Relaxed structures from a DFT study of a Ga vacancy near the interface of SiO2 on the polar faces of Al0.25Ga0.75N

They can include metastable forms and reference structures, such as a clean host or a free molecule. Learned potentials proposed many of the starting structures, and made any amorphous part.

A periodic cell (Al40Ga117H12N150O146Si66, charge +1), relaxed in HSE06:
531
Lattice="11.0371 11.4701 0 -11.9201 11.4701 0 0.8757 -0.6175 24.9292" pbc="T T T"
N 1.885 20.263 0.433
N -2.98 7.168 0.49
N 2.303 8.836 0.453
N -3.43 18.636 0.489
N -6.845 11.043 0.58
N 4.623 11.057 0.595
N -2.07 4.148 0.692
N 3.296 5.717 0.729
N 0.164 6.445 0.713
N -6.052 7.919 0.688
N 5.423 7.928 0.694
N -2.519 15.618 0.691
N 5.804 16.352 0.749
N 2.862 17.168 0.722
N -0.278 17.902 0.709
N 1.041 3.397 0.84
N -5.682 16.358 0.751
N -1.193 21.012 0.808
N -1.107 1.123 0.928
N -0.719 9.559 0.851
N -3.69 10.312 0.855
N 7.779 10.315 0.852
N -10.028 11.868 0.908
N 1.443 11.881 0.875
N -1.549 12.598 0.938
N -4.699 13.366 0.879
N 6.785 13.367 0.876
N -7.786 14.172 0.943
N 0.594 14.855 0.857
N 3.697 14.153 0.958
Ga -1.183 7.711 1.234
Ga -7.376 9.283 1.209
Ga 4.094 9.295 1.22
Ga -8.159 12.315 1.25
Ga -3.892 16.869 1.25
Ga -1.633 19.163 1.224
Al 0.599 21.496 1.152
Ga -0.322 4.7 1.337
Ga -3.447 5.4 1.25
Ga 1.922 7.036 1.27
Ga -4.253 8.501 1.304
Ga 7.219 8.503 1.305
Al 1.056 10.062 1.283
Ga -5.122 11.543 1.348
Ga 3.304 12.309 1.32
Ga -0.766 16.156 1.342
Ga 1.487 18.474 1.265
Al 0.6 1.651 1.409
Ga -2.467 2.386 1.407
Ga 2.79 3.978 1.424
Al 5.022 6.172 1.379
Al 9.483 10.844 1.427
Al -1.987 10.85 1.439
Ga 6.348 11.548 1.353
Ga -2.908 13.855 1.411
Ga 2.35 15.428 1.427
Al 4.584 17.63 1.376
Al 0.151 13.117 1.462
Ga -6.01 14.638 1.503
Ga 5.468 14.633 1.504
N 0.601 21.163 3.065
N -3.441 5.448 3.242
N -1.206 7.728 3.213
N -7.361 9.215 3.22
N 4.109 9.226 3.223
N 1.105 9.983 3.203
N -7.955 12.391 3.214
N -3.884 16.915 3.24
N -1.654 19.171 3.206
N 0.453 1.83 3.27
N -0.317 4.715 3.285
N 5.01 6.221 3.281
N 1.973 7.019 3.259
N -4.314 8.479 3.256
N 7.161 8.48 3.256
N -2.03 10.794 3.312
N 9.443 10.789 3.304
N -5.136 11.552 3.303
N 6.333 11.556 3.304
N 3.287 12.32 3.291
N 0.186 13.11 3.325
N -0.751 16.153 3.287
N 4.569 17.681 3.278
N 1.537 18.452 3.253
N 2.811 4.014 3.362
N -2.947 13.872 3.354
N 8.522 13.877 3.352
N -6.003 14.682 3.416
N 5.466 14.673 3.415
N 2.368 15.456 3.361
Ga -2.09 4.213 3.927
Al 3.268 5.77 3.912
Ga 0.164 6.506 3.877
Ga -2.961 7.22 3.895
Al -6.039 7.972 3.867
Al 5.424 7.991 3.866
Al 2.387 8.765 3.885
Ga -0.691 9.505 3.863
Ga -3.804 10.265 3.915
Ga 7.648 10.267 3.915
Ga -6.869 10.97 3.94
Ga 4.573 11.017 3.921
Ga 1.51 11.796 3.878
Ga -1.593 12.593 3.929
Ga 3.681 14.117 3.949
Ga 0.59 14.901 3.947
Ga -2.528 15.676 3.926
Al 5.883 16.441 3.921
Al -5.594 16.455 3.923
Al 2.832 17.196 3.911
Ga -0.278 17.939 3.873
Ga -3.415 18.683 3.894
Al 1.99 20.172 3.893
Ga -1.18 20.949 3.862
Ga 1.042 3.518 3.973
Ga 9.83 12.572 3.952
Ga -4.706 13.341 3.971
Ga 6.756 13.34 3.971
Ga -7.791 14.184 3.97
N 3.236 5.762 5.813
N 0.188 6.462 5.849
N -2.952 7.247 5.847
N -6.06 8.026 5.777
N 5.419 8.03 5.777
N 2.408 8.743 5.811
N -0.7 9.516 5.81
N 1.499 11.811 5.823
N -5.591 16.45 5.816
N 5.888 16.443 5.816
N 2.797 17.223 5.81
N -0.253 17.922 5.846
N -3.395 18.719 5.845
N 1.971 20.205 5.803
N -1.147 20.982 5.798
N 0.999 3.469 5.888
N -2.034 4.217 5.872
N -3.85 10.307 5.871
N 7.628 10.31 5.87
N -6.872 11.004 5.888
N 4.601 11.009 5.885
N -1.599 12.583 5.863
N 9.868 12.582 5.87
N -4.728 13.31 5.904
N 6.748 13.31 5.904
N -7.801 14.136 5.891
N 3.674 14.118 5.886
N 0.556 14.914 5.876
N -2.478 15.686 5.871
N -9.981 11.832 6.038
Al 1.93 6.991 6.424
Ga -2.041 10.783 6.448
Al 1.49 18.439 6.421
Ga 0.607 21.459 6.446
Ga 0.574 1.675 6.479
Ga 2.787 3.976 6.475
Al -0.302 4.718 6.461
Ga -3.399 5.468 6.518
Ga 5.016 6.255 6.504
Ga -1.174 7.752 6.462
Ga -4.298 8.507 6.498
Ga 7.176 8.508 6.497
Al -7.327 9.248 6.461
Al 4.145 9.257 6.451
Ga 1.059 10.035 6.456
Ga 9.429 10.777 6.457
Al -5.138 11.557 6.488
Al 6.324 11.557 6.485
Ga -8.162 12.334 6.487
Ga 3.259 12.31 6.48
Ga 0.178 13.092 6.471
Ga -2.933 13.868 6.456
Ga 8.527 13.876 6.462
Ga -6.007 14.669 6.494
Ga 5.453 14.659 6.489
Ga 2.34 15.425 6.456
Al -0.735 16.164 6.452
Ga -3.836 16.936 6.518
Ga 4.574 17.715 6.503
Ga -1.617 19.206 6.458
N -0.294 4.674 8.34
N 1.933 6.965 8.324
N -0.734 16.14 8.333
N 1.492 18.434 8.318
N 0.649 1.587 8.416
N 2.814 3.926 8.399
N -1.2 7.775 8.406
N -7.297 9.233 8.366
N 4.182 9.233 8.363
N -10.408 10.093 8.409
N 1.069 10.096 8.419
N -2.037 10.768 8.382
N 9.443 10.767 8.384
N -5.156 11.579 8.379
N 6.323 11.579 8.378
N -8.235 12.362 8.436
N 3.234 12.356 8.432
N 0.211 13.049 8.412
N -2.94 13.856 8.373
N 8.537 13.858 8.375
N -6.05 14.703 8.442
N 5.426 14.7 8.44
N 2.371 15.391 8.388
N -1.638 19.245 8.401
N -3.441 5.446 8.467
N -6.415 6.248 8.493
N 5.064 6.25 8.495
N -4.342 8.483 8.46
N 7.138 8.484 8.459
N -3.881 16.917 8.467
Ga 0.121 6.471 8.942
Ga 2.385 8.765 8.916
Al 3.677 14.148 8.938
Al -7.796 14.158 8.947
Ga -0.32 17.933 8.935
Ga 1.946 20.228 8.917
Ga 1.035 3.403 9.043
Ga -2.062 4.169 9.019
Ga 3.281 5.695 9.036
Ga -3.813 10.283 9.002
Ga 7.659 10.283 9.003
Ga -6.907 11.039 9.032
Ga 4.564 11.043 9.024
Al -9.959 11.843 9.039
Al 1.517 11.841 9.045
Ga -1.607 12.573 8.97
Ga 9.862 12.572 8.976
Ga -4.707 13.382 9.023
Ga 6.766 13.381 9.023
Ga 0.593 14.861 9.034
Ga -2.501 15.637 9.015
Ga 2.839 17.154 9.03
Ga -2.962 7.242 9.105
Ga -0.698 9.541 9.078
Al -5.595 16.427 9.138
Al 5.881 16.423 9.136
Ga -3.403 18.712 9.103
Ga -1.142 21.008 9.08
Al -6.051 8.006 9.152
Al 5.426 8.011 9.151
N 2.362 8.69 10.85
N -7.831 14.2 10.778
N 3.647 14.197 10.773
N 1.92 20.159 10.847
N -2.043 4.106 10.926
N 0.159 6.49 10.862
N -3.78 10.293 10.916
N 7.7 10.293 10.916
N -1.619 12.587 10.869
N 9.861 12.587 10.871
N -2.484 15.577 10.923
N -0.283 17.96 10.856
N 0.994 3.311 10.981
N 3.205 5.727 11.015
N -2.942 7.244 11.043
N -6.945 11.024 11.013
N 4.534 11.024 11.01
N -9.924 11.859 10.987
N 1.553 11.859 10.994
N -4.664 13.387 10.969
N 6.816 13.386 10.968
N 0.551 14.78 10.976
N 2.764 17.196 11.009
N -3.381 18.715 11.04
N -6.134 8.08 11.139
N 5.346 8.081 11.14
N -0.648 9.582 11.074
N -5.604 16.404 11.096
N 5.875 16.403 11.095
N -1.087 21.053 11.072
Al 1.877 6.958 11.179
Al 1.436 18.424 11.175
Al 0.551 1.539 11.549
Ga -0.281 4.676 11.523
Ga -2.042 10.835 11.544
Ga 9.436 10.833 11.547
Ga -5.121 11.584 11.518
Ga 6.355 11.584 11.515
Ga -8.114 12.473 11.497
Ga 3.363 12.471 11.492
Al 0.107 13.009 11.55
Al -2.894 13.84 11.545
Al 8.583 13.841 11.547
Ga -0.721 16.143 11.518
Ga 2.75 3.896 11.649
Ga -10.297 10.053 11.571
Ga 1.18 10.053 11.567
Ga -6.096 14.555 11.578
Ga 5.38 14.552 11.576
Ga 2.308 15.362 11.644
Ga -3.316 5.408 11.662
Ga -1.145 7.741 11.738
Ga -4.258 8.544 11.682
Ga 7.222 8.544 11.68
Al -7.534 9.334 11.654
Al 3.945 9.337 11.655
Ga -3.755 16.879 11.659
Ga -1.584 19.209 11.735
Ga 4.975 6.22 11.801
Ga 4.533 17.688 11.797
O -6.85 13.462 13.029
O 4.632 13.463 13.028
O -8.799 9.729 13.104
O 2.691 9.73 13.107
O 0.239 0.937 13.16
H 2.801 3.781 13.172
O -0.209 12.409 13.16
O -2.602 13.605 13.234
O 8.885 13.604 13.234
H 2.362 15.257 13.167
O -0.538 16.626 13.249
O -0.095 5.147 13.255
H -0.938 7.851 13.257
O -4.985 11.401 13.285
O 6.499 11.402 13.282
H -1.372 19.329 13.252
O -2.78 5.251 13.373
O -3.954 8.921 13.447
O 7.531 8.921 13.444
O -3.223 16.725 13.372
O 4.971 6.049 13.625
O 4.533 17.526 13.622
O -2.4 11.043 13.717
O 9.086 11.042 13.71
Si -1.621 12.552 13.943
Si 9.864 12.55 13.943
Si -3.983 10.412 14.033
Si 7.5 10.412 14.03
Si -1.395 5.234 14.188
Si -1.837 16.71 14.185
O 3.266 7.691 14.641
Si -6.718 13.747 14.641
Si 4.762 13.743 14.641
O 2.83 19.169 14.644
Si -8.479 9.277 14.687
Si 3.007 9.273 14.687
O -5.545 14.887 14.772
O 5.938 14.88 14.778
O 4.394 10.036 14.924
O -7.1 10.056 14.919
Si 4.134 6.353 14.967
Si 3.695 17.827 14.965
O -8.191 14.182 15.145
O 3.289 14.185 15.143
O -1.312 3.995 15.215
O 2.998 5.22 15.244
O -1.388 6.543 15.174
O -1.751 15.471 15.211
O 2.556 16.695 15.231
O -1.832 18.02 15.171
O -0.84 1.453 15.475
O 5.164 12.481 15.55
O -1.286 12.928 15.474
O -4.564 10.477 15.553
O 6.926 10.482 15.551
O -6.307 12.49 15.553
O 1.158 3.227 15.687
O 0.717 14.7 15.68
Si 2.689 3.742 15.827
O -9.604 9.547 15.817
O 1.884 9.547 15.817
Si 2.247 15.217 15.817
O -3.727 5.579 15.893
Si -6.107 10.923 15.852
Si 5.379 10.916 15.853
O -4.171 17.055 15.89
Si -0.407 2.944 16.005
Si -0.848 14.419 16.001
Si -4.801 15.542 16.065
Si 6.679 15.537 16.071
O -6.436 6.568 16.332
O 5.041 6.57 16.334
Si -2.534 6.656 16.289
Si -2.978 18.13 16.287
O -2.84 8.252 16.526
O 8.636 8.256 16.527
O -0.557 9.64 16.649
O -3.782 14.48 16.729
O 7.696 14.475 16.738
O -1.004 21.118 16.654
O -5.993 15.734 17.148
Si 0.969 9.386 17.163
O 5.486 15.733 17.152
Si 0.522 20.856 17.164
O -6.588 10.586 17.348
O 2.971 3.779 17.396
Si -2.004 9.379 17.353
Si 9.469 9.382 17.357
O 4.91 10.574 17.351
O 2.529 15.263 17.384
O -0.856 3.043 17.569
O -2.866 10.729 17.628
O 8.607 10.73 17.638
O -1.298 14.518 17.565
Si 5.585 5.758 17.663
O -2.017 6.165 17.743
Si 5.145 17.228 17.664
O -2.461 17.637 17.74
O 1.085 7.931 17.914
O 0.635 19.399 17.912
Si -2.409 2.957 18.073
Si -2.852 14.429 18.065
O -10.047 10.525 18.241
O 1.43 10.531 18.234
O -4.562 6.269 18.492
O 6.914 6.269 18.491
O 4.385 5.628 18.726
Si 2.687 16.076 18.746
O 3.943 17.103 18.726
Si 3.129 4.602 18.752
Si -3.053 5.766 18.921
O -1.598 8.905 18.851
Si -6.542 11.016 18.903
Si 4.939 11.009 18.906
O -3.046 13.05 18.859
O 8.438 13.05 18.872
Si -3.497 17.236 18.918
O -2.043 20.375 18.854
O 1.826 5.533 18.982
Si -3.443 11.5 18.954
Si 8.032 11.502 18.965
O 1.385 17.007 18.982
O -2.897 4.155 19.064
O -7.418 12.366 19.131
O 4.051 12.355 19.113
O -3.341 15.625 19.059
O -5.014 11.384 19.175
O 6.462 11.393 19.187
Si 1.384 7.06 19.276
Si 0.936 18.53 19.274
O 3.397 3.426 19.817
O -7.035 9.731 19.783
O 4.452 9.724 19.788
Si -10.237 11.09 19.76
Si 1.247 11.089 19.758
O 2.95 14.893 19.801
O 2.102 1.168 19.959
O 2.611 7.8 20.019
O 1.667 12.635 19.967
O 2.156 19.282 20.018
Si -8.338 13.318 20.082
Si 3.147 13.317 20.071
Si -1.521 9.836 20.183
Si 9.953 9.833 20.187
O -0.281 10.858 20.188
O 11.194 10.857 20.192
O -2.574 6.484 20.282
O 0.098 6.892 20.269
O -2.81 10.786 20.264
O 8.666 10.783 20.273
O -3.019 17.953 20.28
O -0.349 18.356 20.268
Si -8.213 9.107 20.706
Si 3.273 9.098 20.712
O -9.336 10.264 20.817
O 2.148 10.252 20.803
Si -1.296 7.122 21.047
Si -1.742 18.587 21.047
O -1.446 8.712 21.322
O -1.884 20.178 21.323
O -7.612 13.342 21.525
O 3.905 13.361 21.494
O -6.117 11.219 22.091
O 5.35 11.218 22.099
O -7.833 8.675 22.234
O 3.644 8.659 22.24
O -1.381 6.459 22.558
Si -6.675 12.623 22.598
Si 4.805 12.633 22.593
O -1.828 17.925 22.558
O 5.357 4.2 23.236
O -5.333 8.622 23.162
O 6.153 8.635 23.176
O 4.932 15.676 23.224
O 1.148 18.752 23.238
O 0.009 4.285 23.3
O 1.567 7.314 23.258
O -0.442 15.743 23.292
O -1.257 1.922 23.378
O -2.688 4.102 23.398
O 2.762 4.699 23.361
O -4.076 6.246 23.401
O -5.497 13.414 23.383
O -1.717 13.38 23.395
O 5.995 13.412 23.377
O -3.137 15.568 23.396
O 2.327 16.148 23.357
O -4.523 17.72 23.404
O 1.557 0.836 23.539
Ga -5.438 10.36 23.511
Ga 6.018 10.373 23.531
O 1.11 12.344 23.523
O 4.232 18.079 23.546
Si 2.303 19.8 23.546
O 4.679 6.615 23.554
O -2.751 8.321 23.584
O 8.732 8.32 23.582
Si 2.711 8.38 23.553
O -1.13 10.336 23.647
O 10.331 10.339 23.632
O -3.701 10.897 23.587
O 7.763 10.904 23.589
Ga 1.203 5.577 23.684
Si -2.519 6.735 23.676
O 2.022 9.863 23.686
O 3.689 12.131 23.738
Ga -4.9 15.192 23.725
Ga 6.587 15.181 23.724
Ga 0.765 17.018 23.68
Si -2.966 18.204 23.676
Si -1.258 3.463 23.802
Si -5.324 7.223 23.84
Si 6.153 7.234 23.846
O -9.445 9.813 23.766
O -7.776 12.082 23.757
Si -1.709 14.924 23.803
Si 3.775 16.536 23.849
Ga -0.206 0.581 23.87
Si 4.211 5.081 23.855
Ga -0.635 12.054 23.883
Si -2.602 9.844 24.015
Si 8.858 9.846 24.011
Si 2.285 11.414 24.046
Si -9.187 11.385 24.058
H 1.953 2.793 24.746
H -0.42 20.486 24.721
H 0.103 9.043 24.761
H -3.858 12.722 24.784
H 7.619 12.718 24.781
H 1.498 14.215 24.763
H -6.801 13.621 24.862
H 4.668 13.568 24.875
